With HSE06, we obtain for the Zr_Sc× defect in C1 Sc1 Sn1 Zr1 (P-6m2) (32 atoms/cell) a DOS within ~0.4 eV of E_F of 0.276 states/eV per atom.